| Compound | Space group | System | Theory | Remark | Result |
|---|---|---|---|---|---|
| gas-phase reaction CH3CH2CH2N(CH3)CH3 → CH3CH2CH2 + N(CH3)2 | - | - | rev-vdW-DF2//PBE0-D3(BJ) | not checked against measurements | molar reaction enthalpy at 298 K 316.4 kJ/mol |
| removal of OH from gaseous Ca(OH)2 to leave Ca(OH) | - | - | CCSD(T)//ωB97X-D3(BJ) | not checked against measurements | bond dissociation energy at 0 K 4.77 eV |
| tetragonal PTa | I4_1md | free-standing [100] NW (diameter 0.98 nm), wire stoichiometry Ta8P8, 16 atoms in the 1D unit cell, temperature 300 K, axial current flow | RPBE on rescaled r²SCAN geometries | not checked against measurements | ballistic Landauer conductance at μ − EF = -0.2 eV 1.41 G₀; ballistic Landauer conductance at μ − EF = -0.1 eV 2.28 G₀; ballistic Landauer conductance at μ − EF = +0.1 eV 1.82 G₀; ballistic Landauer conductance at μ − EF = +0.2 eV 4.12 G₀ |
| atomic C adsorbed on Mo/Si-terminated tetragonal MoSi2(110) | - | - | rev-vdW-DF2 | this method missed its lab check | formation energy referenced to gas-phase CH4 and H2 1.41 eV |
| amorphous 2:1:1 indium-gallium-zinc oxide | - | O atom (bonded to 2 In and 2 Zn; 3.70 Å from the defect) at interstitial H (charge +1; as a hydroxyl; nearest metals Zn at 2.4 Å, Ga at 2.5 Å, In at 2.7 Å, Zn at 2.8 Å and Ga at 3.1 Å) | r²SCAN | not checked against measurements; a learned potential made the glass; without the cell's charged background, about 0.2 eV higher per unit of positive charge; with the core hole its sign may differ | initial-state O 1s core-level binding energy shift relative to the O average in the defect-free film 0.04 eV; change in the atom's initial-state O 1s binding energy on introducing the defect 0.14 eV |
| amorphous 5:1:3 indium-gallium-zinc oxide | - | In atom (bonded to 6 O at 2.12 to 2.38 Å), non-defective cell, melt-quench realization 1 | r²SCAN with semicore states | such values missed their lab check, which had only other elements; a learned potential made the glass; the sign means little, as η is near 1 | C_Q(¹¹⁵In) 148 MHz |
| MoN | Pnma | Co migration by the vacancy mechanism, on Mo's site, paired with a vacancy of Mo, axes b < c < a | PBEsol on r²SCAN geometries | not checked against measurements; the perfect host can distort, which makes this less sure; activation energies built on it missed their lab check | activation energy for migration in the [010] direction 2.27 eV; upper-bound migration barrier for diffusion in the (100) plane 2.83 eV; highest saddle-point energy for solute jumps, relative to the most stable solute–vacancy pair 0.95 eV |
| amorphous HfO2 between TiN(001) electrodes | - | added O atom (bonded to 4 Ti at 1.89 to 1.90 Å; 3.2 Å into the electrode from the electrode's outer plane) at interstitial O (3.2 Å into the electrode from the electrode's outer plane) in a stack | r²SCAN ΔSCF | atoms' shifts narrowly missed their lab check; one small model of the interface; the stack has a lower, rebuilt form | O 1s BE (vs. EF, calibrated to one measured line) 530.49 eV |
| Ir(MeCp)(cod)/purge/H2O/purge thermal ALD cycle for Ir growth on Ir(211) | - | doses: 10 Pa for 2 s then 100 Pa for 10 s, with 5 s purges, cod: 1,5-cyclooctadiene | a mean-field microkinetic model on optB88-vdW//rev-vdW-DF2 (worse than guessing on published processes) | this model missed its lab check; every site acts as a step edge in the model; the precursor already loosens a ligand as it lands; the model has no sink for the precursor's carbon, so any that stays limits growth; self-limited growth; the cycles swing, perhaps falsely, and their mean is taken | net Ir GPC at 300 °C 0.21 atoms/nm² |
| LaAlO3 with an amorphous structure | - | reaction La-O + HF → La-F + H-O of one molecule with one La-O bond, at one 2.79 Å bond picked for a low transition state, with the attacked La bonded to 6 O, and the leaving O to 4 La at angles of 87°, 127° and 130° to the bond, before the molecule comes | r²SCAN+rVV10 | a learned potential made the glass | q_Bader(attacked La) 2.12 e; leaving O Bader charge -1.36 e |
| O-site N dopant in low-density a-InGaZnO4 (4.75 g/cc) | - | O site, d(O–Ga) = 1.84, 2.02 Å, d(O–In) = 2.25 Å and d(O–Zn) = 2.35 Å in the defect-free cell | HISS | a learned potential made the glass; not checked against measurements, and a related check on crystals missed; one site in one model | V_O filling energy per ½N2 (charge 0 vacant, -1 occupied, εF at the CBM, negative if energy is released) -0.89 eV |
| NH3 + SiF(NH2)2(NHSiH3) reaction yielding SiH3(NH2) + SiF(NH2)3 in water | - | in pure water, 1 M undissociated molecules, continuum solvation only | DLPNO-CCSD(T)/CBS//B3LYP-D4 plus ωB97M-V/SMD solvation | checked against only a few measurements | reaction free energy at 25 °C 9.7 kJ/mol |
| Si–N bond-breaking reaction between OH⁻ and Si(NH2)2-NH in the Si3N4 model ring Si(NH2)2NH(SiH2NH)2 under aqueous conditions | - | plus 3 explicit H2O, etchant conc. 1 M, proceeding associatively | PBE0-D3(BJ)/SMD//B3LYP-D4 | this method missed its lab check | G_rel of the reactant complex (RC) at 25 °C, with the infinitely separated reactants set to zero 28.1 kJ/mol; Gibbs free energy of the first transition state (Si-O bond formation) relative to the separated reactants at 25 °C 64.6 kJ/mol; ΔG of the first intermediate (adduct) vs. separated reactants at 25 °C 37.9 kJ/mol; Gibbs free energy of the second transition state (H transfer) relative to the separated reactants at 25 °C 47.5 kJ/mol; relative free energy at 25 °C of the adduct formed as the second intermediate, with the sum of the isolated reactants set to zero 22.2 kJ/mol; Gibbs energy of the third reaction intermediate (adduct) minus the summed Gibbs energies of the individual reactants at 25 °C 64.0 kJ/mol |
| nonpolar orthorhombic Pbcn polymorph of Hf0.5Zr0.5O2 at an Ti cation fraction of 6.25% | - | coherent with the (001) plane of the polar phase at -3% biaxial strain, in its own most stable orientation, one SQS supercell (Hf15Zr15Ti2O64) | r²SCAN+rVV10 | - | mean Ti charge state from Bader partitioning, positive for electron loss 2.38 e; mean Hf charge state from Bader partitioning, positive for electron loss 2.73 e; mean Zr charge state from Bader partitioning, positive for electron loss 2.70 e; mean O charge state from Bader partitioning, positive for electron loss -1.35 e |
| a-HfO2 (6.7 OH/nm²) | - | reaction [C6H6N]* + MoO2Cl2 → Cl* + [C6H6N]MoO2Cl at a full inhibitor layer of aniline (bound by aniline + OH* → C6H6N* + H2O; 4.2 per nm²), less one molecule per cell,, 1.19 nm² surface unit cell | rev-vdW-DF2//r²SCAN+rVV10 | not checked against measurements; from a constrained structure, not a true saddle; one patch of a glass that a learned potential made; the constraint may raise the top | energy of the transition state with respect to the separated reactants 0.11 eV; activation barrier from the adsorbed state 0.97 eV |
| Al(CH3CH(CH2)CH3)_ads + H_ads → Al_ads + CH3CH(CH3)CH3_ads on a RhAl(110) slab with a mixed Al/Rh top layer | - | - | r²SCAN+rVV10//rev-vdW-DF2 | the same calculation in rev-vdW-DF2 missed its lab check | ΔE‡ from the separately adsorbed reactants 1.79 eV |
| 4H-CSi | - | vacancy-mediated Ga diffusion on the Si sublattice, path: the lowest for long-range travel within one plane, charge -1 | r²SCAN | a rival form or path lies close; the pair may not be bound; the supercell may bias an open shell's anisotropy; not checked against measurements | rate of change of the diffusion barrier with equibiaxial tensile strain in the (001) plane -314 meV/%; min. dE_m/dε over orientations (uniaxial stress ∥ [100], tensile ε > 0) -187 meV/%; maximum strain derivative of the migration barrier over orientations, uniaxial stress along [100] (tensile strain positive) -26 meV/% |
| an isolated pair of neutral Fe and Ba atoms | - | lowest electronic state found, classical scattering by the repulsive part of the potential, by centre-of-mass energy | scalar-relativistic r²SCAN | not checked against measurements | momentum-transfer cross section at 100 eV 4.14 Å²; momentum-transfer cross section at 300 eV 2.70 Å²; momentum-transfer cross section at 1000 eV 1.52 Å²; momentum-transfer cross section at 3000 eV 0.804 Å² |
| gas-phase ion-pair formation e⁻ + NbMe2 → NbMe⁺ + CH3⁻ + e⁻ | - | - | r²SCAN-D4//ωB97X-D3(BJ) | not checked against measurements | minimum energy thermochemically required for the reaction at 0 K 9.54 eV |
| freestanding Ga2O3 membrane with (001) faces and 6 cation layers, taken from the β polymorph (C2/m) | - | indexed on a 12.2 × 3.0 × 5.8 Å cell, 2×1 cell, with 1 × (O replaced by 2 Cl) on each face per 37 Å² cell | PBEsol on r²SCAN+rVV10 geometries | not checked against measurements | surface energy per unit area (mean of both faces, relative to the crystal and free HCl and H2O at 0 K) 0.64 J/m2; energy relative to the bulk β (C2/m) phase and free HCl and H2O at 0 K 124.5 meV per cation; ΔE per O → 2 Cl exchange vs. the bare slab (HCl in, H2O out, negative if favorable) -1.802 eV; absolute difference in E_vac between the top and bottom surfaces 0.00 eV |
| monoclinic (P21/c) ZrO2 with Mg on 3.12% of the cation sites and compensating vacancies on 1.56% of the O sites | - | clamped to the polar phase's (111) plane at +1% biaxial strain, in its own lowest orientation, one quasi-random Zr31MgO63 cell | LDA | not checked against measurements; the monoclinic phase is strongly distorted | energy referenced to the polar Pca21 film 21.1 meV per formula unit |
| wurtzite GaN with Y on 8.33% of the cation sites | - | (0001) film at -2% biaxial strain, one quasi-random Ga44Y4N48 cell, lowest unconstrained path found for polarization reversal in 48 formula units | LDA | not checked against measurements | ferroelectric switching barrier 109.1 meV per formula unit |
| gas-phase dissociative electron attachment e⁻ + AlMe(SH) → Al(SH) + CH3⁻ | - | - | B2GP-PLYP-D3(BJ)//ωB97X-D3(BJ) | not checked against measurements | minimum energy thermochemically required for the reaction at 0 K 1.73 eV |
| reaction BH3(g) + e⁻ → BH2⁻(g) + H(g) | - | - | CCSD(T)//ωB97X-D3(BJ) | not checked against measurements; a ground state's spin is unsure | minimum energy thermochemically required for the reaction at 0 K 4.22 eV |